DFT-r2SCAN predicts that Mg2Ru2Ge (P4/mbm) has a volume of 16.6 Å³ per atom.
r2SCAN+U gives Mg2CoNb2O8 (C2/c) a volume of 11.1 Å³ per atom.
r2SCAN+U+rVV10 predicts that RbSn2VF8 (P-1) has a volume of 16.2 Å³ per atom.
r2SCAN+rVV10 predicts that NaYUS4 (Imma) has a volume of 26.9 Å³ per atom.